Simulation summary

With HSE, we obtain for CsZnP (cesium zinc phosphide) (P6₃/mmc) a calculated smallest direct gap of 1.43 eV and a calculated band gap including spin-orbit coupling of 1.09 eV.
Calculations on a neutral S vacancy in BaLaCuThS5 (Fmmm) with r²SCAN yield a vacancy-induced change in total magnetic moment of 0.00 Bohr magnetons.